DFT results

* rhombohedral AuAlPCl in R3m: PBE (remark: doubtful: it includes the strain energy of another functional's geometry) formation energy from the elements -0.29 eV per atom
* monoclinic CdZn$_2$SeTe$_2$ in Cm: LDA formation energy from the elements -0.46 eV per atom